compound & system & functional & remark & result \\
\hline
wurtzite Zn0.67Mg0.33O with Zr on 2.08% of the cation sites and compensating vacancies on 2.08% of the cation sites & stress-free, one quasi-random Zn30Mg16ZrO48 cell & r2SCAN+rVV10 & - & average effective coordination number of Zn 4.0; mean bond length around Zn 1.971 Å; average effective coordination number of Mg 4.0; mean bond length around Mg 1.964 Å; average effective coordination number of Zr 4.7; mean bond length around Zr 2.036 Å \\
clean Mo(110) surface & bis(acetylacetonato)dioxomolybdenum adsorbed on a full inhibitor layer of butanethiol (bound by BuSH → C4H9S* + ½ H2; 5.9 per nm²), less one molecule per cell,, in-plane cell area 1.54 nm² & transition-state theory on r2SCAN+rVV10 & not checked against measurements; with estimated vibrations & activation energy for molecular desorption from the Arrhenius equation at 250 °C 0.75 eV; log10 of the desorption prefactor of the molecularly adsorbed species in s⁻¹ at 250 °C 18.6; log10 of the rate coefficient for molecular desorption in s⁻¹ at 150 °C 9.6; log10 of the rate coefficient for molecular desorption in s⁻¹ at 250 °C 11.3; log10 of the rate coefficient for molecular desorption in s⁻¹ at 350 °C 12.5 \\
the gas-phase ligand exchange MoO2(acac)2 + Si2H6 → MoH(O)2(acac) + CH3C(O)CHC(CH3)OSiH2SiH3 & acac: acetylacetonate & ωB97M-V//ωB97X-D3(BJ) & not checked against measurements & reaction enthalpy ΔH_r (298 K) 75.2 kJ mol⁻¹; ΔG of reaction at 100 °C and 1 bar 59.5 kJ mol⁻¹; ΔG of reaction at 200 °C and 1 bar 55.5 kJ mol⁻¹; ΔG of reaction at 300 °C and 1 bar 51.6 kJ mol⁻¹; ΔG of reaction at 400 °C and 1 bar 47.7 kJ mol⁻¹ \\
surface step from the adsorbed cyclopentadienyl ring to the CHCHCHCHCH adsorbate on nickel (111) & - & harmonic transition-state theory on r2SCAN+rVV10//rev-vdW-DF2 & the same calculation in rev-vdW-DF2 missed its lab check on barriers & decadic logarithm of the forward rate coefficient in s⁻¹ at 200 °C 3.6; decadic logarithm of the forward rate coefficient in s⁻¹ at 300 °C 5.1; decadic logarithm of the forward rate coefficient in s⁻¹ at 400 °C 6.3; base-10 logarithm of the reverse reaction rate constant in s⁻¹ at 300 °C 9.0 \\
Cu vacancy on Al-terminated θ-CuAl2(001) & bulk-terminated, minimum-surface-energy termination & GGA-PBEsol & the same calculation in r2SCAN missed its lab check on pure metals' adatoms; its lowest form is Al vacancy plus Al on Cu's site & migration barrier 0.71 eV; diffusion activation energy Q = E_f + E_m, stoichiometric crystal at 300 °C 1.61 eV; saddle-point energy relative to the unreconstructed defect 0.71 eV \\
5-layer stack of BN in Ab Bc Cb Bc Ab stacking & atomic planes listed from the bottom, A/B/C for anions and a/b/c for cations & rev-vdW-DF2 & not checked against measurements & van der Waals gap between the facing atomic planes of layers 1 and 2 from the bottom 3.273 Å; van der Waals gap between the facing atomic planes of layers 2 and 3 from the bottom 3.275 Å; van der Waals gap between the facing atomic planes of layers 3 and 4 from the bottom 3.275 Å; van der Waals gap between the facing atomic planes of layers 4 and 5 from the bottom 3.273 Å \\
diamond cubic Si & manganese interstitial, charge +1, spin 2, about C3v symmetry, nucleus: Si with 4 Si at 2.35 to 2.36 Å, 4.75 Å from the atom with the most spin & PBEsol on HSE06 geometries & the isotropic part lacks core polarization & ²⁹Si isotropic hf coupling (A_xx + A_yy + A_zz)/3 2.29 MHz; anisotropic ²⁹Si hyperfine constant b (A∥ = a + 2b) -0.29 MHz \\
H-transfer step from adsorbed CHCHCHCHC to the Ru(0001) surface, CHCHCHCHC* → CCHCHCHC* + H* & - & rev-vdW-DF2 & this method missed its lab check & forward activation barrier from the adsorbed reactant 0.15 eV \\